| crystal | space group | method | DOS at E_F with SOC [per eV per atom] |
|---|---|---|---|
| tetragonal Mg3Au4Al | #123 | DFT-r2SCAN | 0.26 |
| trigonal HfNbSnB | #164 | DFT-r2SCAN | 0.45 |